{"compound": "clean Si(111)-(2×2) with adatoms", "system": "reaction SiH2Cl2(g) → SiHCl2* + H* (dissociative adsorption; SiHCl2 goes to the Si adatom and H to the Si rest atom) at an adatom and the nearest rest atom (bare Si and bare Si), 1.54 nm² surface cell", "method": "transition-state theory on r2SCAN+rVV10", "remark": "this method missed its lab check on barriers", "common logarithm of the rate constant in s⁻¹ for the adsorbed reactant to cross the barrier at 800 °C": 9.5, "common logarithm of the rate constant in s⁻¹ for the adsorbed reactant to cross the barrier at 1000 °C": 9.9}
{"compound": "otherwise H-terminated Si(001)-(2×1)", "system": "reaction Ge2H6(g) → GeH3* + GeH3* (dissociative adsorption) at neighbouring atoms of two dimers in one row (bare Ge and bare Ge), 2.36 nm² surface cell", "method": "transition-state theory on r2SCAN+rVV10", "remark": "this method missed its lab check on barriers", "common logarithm of the rate constant in s⁻¹ for the adsorbed reactant to cross the barrier at 800 °C": 9.6, "common logarithm of the rate constant in s⁻¹ for the adsorbed reactant to cross the barrier at 1000 °C": 10.0}
{"compound": "α-cristobalite SiO2(101) with 4.9 single silanols per nm²", "system": "etch step (*O)3Si(OH) + HF(g) + HF(g) → (*O)2SiF(OH) + *OH + HF(g) (HF breaking the Si-O back bond, with a second HF as the proton's relay), 1.63 nm² cell", "method": "transition-state theory on HSE06-D3(BJ)//r2SCAN+rVV10", "remark": "r2SCAN+rVV10 missed its lab check on barriers", "lg(k/s⁻¹) at 25 °C, reactant already adsorbed": -12.7, "lg(k/s⁻¹) at 250 °C, reactant already adsorbed": -2.1, "lg(k/s⁻¹) at 600 °C, reactant already adsorbed": 3.6}